Simulation summary

With r2SCAN+U, we obtain for Rb2NiOsO6 (P-3m1) a distance to the next valence band of its spin of 0.00 eV.

With r2SCAN+rVV10, we obtain for Ra3USe7 (Imm2) a distance to the next valence band of its spin of 0.10 eV.

Calculations on Rb2K2IrO4 (C2/m) with DFT-r2SCAN yield a distance to the next valence band of its spin of 0.47 eV.

With DFT-r2SCAN, we obtain for Sr2CuIrO6 (I4/m) a distance to the next valence band of its spin of 0.17 eV.

Calculations on nickel niobate (P42/mnm) with r2SCAN+U yield a distance to the next valence band of its spin of 0.06 eV.

With DFT-r2SCAN, we obtain for Cs3CmSb2O6 (P-3m1) a distance to the next valence band of its spin of 0.30 eV.

Calculations on Ag2FeI4 (I-42m) with r2SCAN+U+rVV10 yield a distance to the next valence band of its spin of 0.00 eV.

With r2SCAN+rVV10, we obtain for Mn2Ga2S5 (P-3m1) a distance to the next valence band of its spin of 0.34 eV.

Calculations on Rb2IBr8 (P-1) with r2SCAN+rVV10 yield a distance to the next valence band of its spin of 0.10 eV.

Calculations on Ag2NiCl4 (Cmmm) with r2SCAN+U yield a distance to the next valence band of its spin of 0.01 eV.

Calculations on Rb2PmPuTe4 (P2/m) with r2SCAN+rVV10 yield a distance to the next valence band of its spin of 0.11 eV.

With r2SCAN+U, we obtain for AgCoF4 (Cmmm) a distance to the next valence band of its spin of 0.00 eV.